Computed values

Crystal  System  Method  Remark  lg θeq for molecular adsorption at 250 °C, with no reactions considered
amorphous InGaZnO4 with 6.9 OH per nm²  tricarbonyl(trimethylenemethane)ruthenium adsorbed on a full inhibitor layer of butanethiol (bound by BuSH + OH* → C4H9S* + H2O; 5.2 per nm²), 1.16 nm² cell, gas at 10 Pa  transition-state theory on HSE06-D3(BJ)//r2SCAN+rVV10  not checked against measurements; one patch of a glass that a learned potential made; the slab has a lower form; with estimated vibrations  -9.4